Computed values

At the r2SCAN on HSE06 geometries level, a vacant O site (Va(O)) in hexagonal La2O3 (charge +1, spin 1/2, on the O site with 6 La at a mean 2.73 Å, about D3d symmetry, nucleus: La with 7 O at 2.35 to 2.75 Å, 3.82 Å from the atom with the most spin, mean of 6 alike) (remark: the isotropic part lacks core polarization) shows a ¹³⁹La Fermi contact hyperfine coupling of 9.93 MHz and an anisotropic ¹³⁹La hyperfine coupling constant b (A∥ = a + 2b) of 0.17 MHz. According to r2SCAN on r2SCAN+rVV10 geometries, one H2O molecule in amorphous silicon oxycarbide with 9% C and no H (modelled as Si42C10O64) (at one cell's bottleneck, in a ring of 7 Si, 2 C and 5 O atoms, centred 1.54 Å from the nearest atom of the undisturbed glass, closest contact H to O 1.69 Å) (remark: not checked against measurements; the glass is a bond-switching model; for the intact gas, which may also react with the glass) has a permeation barrier (highest point on the lowest-barrier path through the glass, relative to the free gas) of 0.98 eV and a migration energy Em (deepest site to the peak of the lowest-barrier path across the glass) of 1.39 eV. According to optB88-vdW//r2SCAN+rVV10, the reaction HfCl4 → HfCl3* + Cl* at a full inhibitor layer of aniline (bound by aniline + OH* → C6H6N* + H2O; 4.3 per nm²), less one molecule per cell, on amorphous InGaZnO4 with 6.9 OH/nm² (1.16 nm² cell) (remark: not checked against measurements; from a constrained structure, not a true saddle; one patch of a glass that a learned potential made; the slab has a lower form) has an ETS relative to the separated reactants of -0.52 eV, an Ea from the adsorbed state of 0.80 eV and a change in transition-state energy on inhibition, inhibited minus uninhibited, most favourable site on each surface of 1.17 eV. At the DFT (r2SCAN) level, one impact of a neutral 15 eV Ar atom on Si(100)-(2×1):Br with one Br per dimer Si atom (incident along the normal, aimed at a point 0.1 Å from the highest atom, which is Br, on a line that passes 0.10 Å from Br 2.1 Å above the top and 0.70 Å from Si at the top, slab at 0 K, at the moment of the greatest force on the projectile) (remark: not checked against measurements; one trajectory, not a mean) shows a potential energy referenced to the undisturbed surface and a distant projectile of 10.78 eV. According to LAK on r2SCAN geometries, a Zn atom (bonded to 5 O at 2.00 to 2.24 Å) in a-InZnO (In:Zn = 1:2) (defect-free, quenched sample 2) (remark: such values missed their lab check; a learned potential made the glass) has a ⁶⁷Zn NMR quadrupolar coupling parameter C_Q of -10.8 MHz. According to DFT (r2SCAN), the Hf-O pair (Hf(Al)–O(i)) in α-Al2O3 (charge +1, C1 symmetry, local vibrational mode: the highest of 2, mainly a stretch of O-O) (remark: its lab check passed, but had no case like this) has an isotopic shift in harmonic frequency when the defect's ¹⁶O is replaced by ¹⁸O of -32.7 cm⁻¹ and a harmonic ¹⁶O → ¹⁸O isotope shift for an O atom 1.42 Å from the defect O atom of -23.6 cm⁻¹. At the DFT (LDA) level, a (001)-oriented TiO2/HfO2 superlattice in the rutile structure (5 and 1 cation planes in turn, stress-free, space group C2/m, the ideal rutile cell's axes a ≤ b) (remark: the same calculation in PBEsol on the r2SCAN+rVV10 structure missed its lab check; the rutile cell can't hold a distortion that may lower it) shows a high-frequency dielectric constant along a of 6.82, a high-frequency relative permittivity ε∞ in the b direction of 6.82 and an ε∞ along c of 7.97. At the LC-ωPBE-D3(BJ)/SMD//B3LYP-D4 level, the wet chemical oxidation of the Si-Sn bond in SiGeSn (cluster model SiF3-SnH3) by HO2⁻ in water (3 further explicit waters, etchant at 1 mol/L, multistep oxidation) (remark: this method missed its lab check) shows a Gibbs energy of the fourth intermediate relative to the separated reactants (with the bond broken and a new group on the center, 25 °C) of -26.0 kJ/mol, a TS5 Gibbs free energy w.r.t. reactants at infinite separation (H transfer, 25 °C) of -15.9 kJ mol⁻¹, a Gibbs energy of the fifth intermediate relative to the separated reactants (with the bond broken and a new group on the center, 25 °C) of -27.5 kJ/mol, a Gibbs energy of the sixth transition state relative to the separated reactants (Si-Sn forms, 25 °C) of -6.4 kJ/mol, a Gibbs free energy of intermediate 6 (adduct) relative to the separated reactants at 25 °C of -33.3 kJ mol⁻¹ and a Gibbs energy of the seventh transition state relative to the separated reactants (Si-O breaks, 25 °C) of -30.6 kJ/mol. At the rev-vdW-DF2 level, Si2H6(a) + F(a) → SiH3SiH2(a) + HF(a) on tetragonal MoSi2(112) (Si-terminated) (remark: not checked against measurements) shows a reaction energy at infinite separation of the adsorbed species of 0.82 eV. At the r2SCAN+rVV10 level, Sc/Ta co-doped orthorhombic Pbcn ZrO2 with 6.25% Sc and 6.25% Ta on the cation sites (stress-free, one quasi-random Zr28Sc2Ta2O64 cell) shows an effective coordination number around O of 2.8 and an average first-shell bond length of O of 2.085 Å. At the ωB97M-V//ωB97X-D3(BJ) level, gaseous AsOBr2 (name: dibromooxoarsenic) shows an energy change of the anion on relaxation from the neutral geometry of -0.57 eV. At the optB88-vdW//rev-vdW-DF2 level, the reaction MoO(NH2)Cl2* + H* → MoO(NH2)Cl* + HCl* on Mo/N-terminated β-Mo2N(001) (remark: this method puts whole depositions too far uphill) shows a reaction energy at infinite separation of the adsorbed species of 2.24 eV. At the ωB97X-D3(BJ) level, gaseous ClOF⁺ (doublet, cation of: fluorooxochlorine) shows a Hirshfeld charge on Cl of 0.82 e, a Hirshfeld charge on O of 0.10 e, a Hirshfeld charge on F of 0.08 e, a Hirshfeld atomic spin population of chlorine of 0.38, a Hirshfeld atomic spin population of oxygen of 0.57 and a Hirshfeld atomic spin population of fluorine of 0.05. According to ωB97M-V//ωB97X-D3(BJ), gaseous HfMeCl2 (name: dichloro(methyl)hafnium) (remark: not checked against measurements) has a vertical ionization energy of 7.64 eV, an adiabatic IE of 7.26 eV, a vertical electron affinity (VEA) of 0.99 eV, an adiabatic electron affinity of 1.03 eV and a negative-ion vertical detachment energy of 1.12 eV. At the r2SCAN+rVV10 level, a Pca2_1 HfO2 (100) slab in vacuum (3 cation layers) (polar axis c, bare) (remark: not checked against measurements; it may have no barrier to the lower form; only metastable; the k-mesh can miss a band edge) shows a χ (bulk CBM, two-surface average) of 2.60 eV. At the rev-vdW-DF2 level, Al(N(CH3)2)2Cp adsorbed on Al-terminated θ-CuAl2(001) (remark: this method missed its lab check on binding energies) shows a harmonic free energy of adsorption at 10 Pa and 200 °C of -0.95 eV, a harmonic free energy of adsorption at 10 Pa and 300 °C of -0.62 eV and a harmonic free energy of adsorption at 10 Pa and 400 °C of -0.29 eV. According to r2SCAN+rVV10, the reaction Si-O + NH3 → Si-NH2 + H-O of one molecule with one Si-O bond in non-crystalline SiO2 with 1 mol of OH per 6 mol of Si (simulation cell Si36O75H6) (at one 1.63 Å bond picked for a low transition state, with the attacked Si bonded to 4 O, and the leaving O to 2 Si at an angle of 138° to the bond) (remark: not checked against measurements; the glass is a bond-switching model) has an energy of the pre-reaction complex relative to the gas-phase molecule and the bare glass of -0.54 eV. At the transition-state theory with Eckart tunneling on PBE0-D3(BJ)//ωB97X-D3(BJ) (ωB97X-V for some structures) level, the gas-phase reaction WCl5 + SiH3NHSiH3 → W(N(SiH3)2)Cl4 + HCl (second reactant: a molecular model of an imide bridge; surface modeled: silicon nitride) (remark: not checked against measurements; strong spin-orbit coupling is left out) shows a log₁₀ of the second-order rate constant (cm³ molecule⁻¹ s⁻¹) in the infinite-pressure limit at 100 °C of -18.5, a log₁₀ of the second-order rate constant (cm³ molecule⁻¹ s⁻¹) in the infinite-pressure limit at 200 °C of -17.9, a log₁₀ of the second-order rate constant (cm³ molecule⁻¹ s⁻¹) in the infinite-pressure limit at 300 °C of -17.4 and a log₁₀ of the second-order rate constant (cm³ molecule⁻¹ s⁻¹) in the infinite-pressure limit at 400 °C of -17.0. According to hybrid DFT (HSE06), H interstitial near SiO2 on both polar faces of GaN (0.1 Å into the amorphous SiO2 from interface 2, the N face, (000-1), of GaN against SiO2, bonded to 1 N at charge +1, bonded to 1 Si at charge -1) (remark: one site in one model; the H stays a proton, with its electrons on the stack's own atoms; this method missed its lab check) has an isotropic Si-29 hyperfine coupling constant of the atom with the largest spin density, charge state 0 of -878.6 MHz. At the harmonic transition-state theory on rev-vdW-DF2 level, the surface reaction CH3OH(ads) + F(ads) → CH3O(ads) + HF(ads) on Rh(111) (remark: this method missed its lab check on barriers; a lower minimum lies just before the saddle) shows a log10 of the forward rate constant in site⁻¹ s⁻¹ at 200 °C and unit coverages of 12.7, a log10 of the forward rate constant in site⁻¹ s⁻¹ at 300 °C and unit coverages of 12.8 and a log10 of the forward rate constant in site⁻¹ s⁻¹ at 400 °C and unit coverages of 12.8. According to hybrid DFT (HSE06), F replacing O (F(O)) in ordered Hf0.5Zr0.5O2 (P-1, No. 2) (an ordered alloy, on the 2i site with 1 Hf + 2 Zr + 1 O neighbours at a mean 2.20 Å) (remark: a further charge may be stable; this method missed its lab check) has a maximum stable charge state, q_max of 1 e and a q_min (lowest stable charge state) of 0.00 e. At the PBE0-D3(BJ)/SMD//B3LYP-D4 level, the aqueous reaction H2O2 + H16OSi10 (SMILES O[Si]12[SiH2][SiH]3[SiH2][SiH]([SiH2][SiH]([SiH2]3)[SiH2]1)[SiH2]2) → H2O + H16O2Si10 (SMILES O[Si]12O[SiH2][SiH]3[SiH2][SiH]([SiH2][SiH]([SiH2]3)[SiH2]1)[SiH2]2) (undissociated molecules at 1 mol/L in pure water, no explicit solvent) (remark: checked against only a few measurements) shows a reaction free energy at 25 °C of -472.6 kJ mol⁻¹. At the DFT (r2SCAN) level, SrPdGa3 (Cmcm) (r2SCAN structure, axes c < a < b) shows an areal ballistic conductance for transport normal to the (001) plane of 0.375 ×10¹⁵ S/m², an areal ballistic conductance for transport normal to the (100) plane of 0.360 ×10¹⁵ S/m², an areal ballistic conductance for transport normal to the (010) plane of 0.290 ×10¹⁵ S/m², an areal ballistic conductance for transport normal to the (110) plane of 0.352 ×10¹⁵ S/m², an areal ballistic conductance for transport normal to the (101) plane of 0.369 ×10¹⁵ S/m² and an areal ballistic conductance for transport normal to the (011) plane of 0.365 ×10¹⁵ S/m². At the r2SCAN on HSE06 geometries level, the Ge-O pair (Ge(Si)–O(i)) in β-Si3N4 (charge -1, spin 1/2, about C1 symmetry, nucleus: Si with 1 O at 1.76 Å and 4 N at 1.77 to 1.90 Å, 1.76 Å from the atom with the most spin) (remark: this charge is never the stable one) shows a Voronoi atomic spin population ρ of -0.011 electrons.